The (001) facet of TlK2Br3 (Immm, no. 71) (7.0 Å film) was studied in DFT-PBEsol, where its surface formation energy equals 0.24 J/m^2.